r2SCAN+U predicts that NaMnF5 (space group Immm) has a computed band gap of 2.22 eV.
GW (G0W0@r2SCAN) predicts that monoclinic ReNa5O6 (space group C2/m, #12) has a computed band gap of 4.56 eV.
r²SCAN predicts that hexagonal Zn2Cu3Ca4P5 (space group P6_3/mmc, #194) has a computed band gap of 0.10 eV.
r2SCAN+rVV10 gives trigonal Pd3NiHg2S6 (space group P-3m1, #164) a computed band gap of 0.00 eV.
r²SCAN predicts that LiMgCo2H6 (space group P4/mmm) (no spin) has a computed band gap of 0.00 eV.
GGA-PBE predicts that Hf3Ge2B4 (space group R-3m) (no spin) has a computed band gap of 0.00 eV.
HSE predicts that tetragonal SnGaCuS4 (space group I-4, #82) has a computed band gap of 2.09 eV.
HSE predicts that orthorhombic AlAuHf (space group Pnma, #62) has a computed band gap of 0.00 eV.